NaPb2LaS4 [I4/mmm], at 300 K / r²SCAN+rVV10 / lattice thermal conductivity within one 100 nm grain (a): 1.9 W/(m K) / lattice thermal conductivity within one 100 nm grain (b): 1.9 W/(m K) / lattice thermal conductivity within one 100 nm grain (c): 1.4 W/(m K)
TaBaF7 [P21/m, No. 11], absolute temperature 300 K / r2SCAN / lattice thermal conductivity within one 100 nm grain (a): 0.68 W/(m K) / lattice thermal conductivity within one 100 nm grain (b): 0.74 W/(m K) / lattice thermal conductivity within one 100 nm grain (c): 0.83 W/(m K)
double perovskite Sc2MnNiO6, absolute temperature 600 K / r²SCAN+U / lattice thermal conductivity within one 100 nm grain (a): 2.7 W/(m K) / lattice thermal conductivity within one 100 nm grain (b): 2.8 W/(m K) / lattice thermal conductivity within one 100 nm grain (c): 2.4 W/(m K)
Ba3Fe2WO9 [P63mc], at 300 K / r²SCAN+U / lattice thermal conductivity within one 100 nm grain (a): 2.2 W/(m K) / lattice thermal conductivity within one 100 nm grain (b): 2.2 W/(m K) / lattice thermal conductivity within one 100 nm grain (c): 2.1 W/(m K)
AgYCaSe3 [P21/m, No. 11], absolute temperature 300 K / r2SCAN / lattice thermal conductivity within one 100 nm grain (a): 0.84 W/(m K) / lattice thermal conductivity within one 100 nm grain (b): 1.3 W/(m K) / lattice thermal conductivity within one 100 nm grain (c): 0.69 W/(m K)
barium zinc niobate [P-3m1, No. 164], absolute temperature 600 K / r2SCAN / lattice thermal conductivity within one 100 nm grain (a): 2.1 W/(m K) / lattice thermal conductivity within one 100 nm grain (b): 2.1 W/(m K) / lattice thermal conductivity within one 100 nm grain (c): 1.8 W/(m K)
V3Ca2O8 [C2/m, No. 12], absolute temperature 300 K / r²SCAN+U / lattice thermal conductivity within one 100 nm grain (a): 3.6 W/(m K) / lattice thermal conductivity within one 100 nm grain (b): 4.2 W/(m K) / lattice thermal conductivity within one 100 nm grain (c): 4.6 W/(m K)
magnesium germanium nitride [Cm, No. 8], absolute temperature 600 K / r2SCAN / lattice thermal conductivity within one 100 nm grain (a): 14 W/(m K) / lattice thermal conductivity within one 100 nm grain (b): 23 W/(m K) / lattice thermal conductivity within one 100 nm grain (c): 12 W/(m K)
TiNa2O3 [C2/c, No. 15], absolute temperature 600 K / r2SCAN / lattice thermal conductivity within one 100 nm grain (a): 3.8 W/(m K) / lattice thermal conductivity within one 100 nm grain (b): 2.4 W/(m K) / lattice thermal conductivity within one 100 nm grain (c): 4.7 W/(m K)
Ba2CuB2O6 [C2/m, No. 12], absolute temperature 600 K / r2SCAN / lattice thermal conductivity within one 100 nm grain (a): 0.92 W/(m K) / lattice thermal conductivity within one 100 nm grain (b): 2.3 W/(m K) / lattice thermal conductivity within one 100 nm grain (c): 1.2 W/(m K)
Ti3GeO8 [C222, No. 21], absolute temperature 600 K / r2SCAN / lattice thermal conductivity within one 100 nm grain (a): 5.4 W/(m K) / lattice thermal conductivity within one 100 nm grain (b): 3.1 W/(m K) / lattice thermal conductivity within one 100 nm grain (c): 5.3 W/(m K)
TaCa3N3 [Cmcm, No. 63], absolute temperature 600 K / r2SCAN / lattice thermal conductivity within one 100 nm grain (a): 2.0 W/(m K) / lattice thermal conductivity within one 100 nm grain (b): 2.1 W/(m K) / lattice thermal conductivity within one 100 nm grain (c): 2.4 W/(m K)